Computed values

Crystal	Space group	Functional	Remark	Cell volume per atom [A^3/atom]
BaIrGeO6	P312	r2SCAN	not the ground state	14.6